r²SCAN+rVV10 gives BaCaNi (space group C2/m) an electronic DOS at the Fermi energy of 0.79 per eV per atom. r²SCAN+rVV10 gives K4ThPu3Se8 (space group R-3m) an electronic DOS at the Fermi energy of 0.59 per eV per atom. r2SCAN meta-GGA predicts that YPd3Au3 (space group R-3) has an electronic DOS at the Fermi energy of 0.38 per eV per atom. r2SCAN meta-GGA predicts that GdIn (space group Pmmm) has an electronic DOS at the Fermi energy of 0.56 per eV per atom.